Simulation summary

[RPBE] C54 titanium disilicide, Pt–vacancy pair moving on the Ti sublattice, path: the lowest for long-range travel along one line (remark: a rival form or path lies close; not checked against measurements): migration volume (positive if pressure raises the barrier) = 9.7 Å³, slope of the migration barrier with tensile biaxial strain in the (001) plane = -130 meV/%, slope of the migration barrier with tensile strain under uniaxial stress along [100] = -66 meV/%
[HSE06] AlN (aluminum nitride), As_i migration, path: the lowest for long-range travel, charge -1 (remark: a rival form or path lies close; not checked against measurements): migration volume (positive if pressure raises the barrier) = 0.8 Å³, slope of the migration barrier with tensile biaxial strain in the (001) plane = -76 meV/%, slope of the migration barrier with tensile strain under uniaxial stress along [100] (minimum over orientations) = -78 meV/%, slope of the migration barrier with tensile strain under uniaxial stress along [100] (maximum over orientations) = 76 meV/%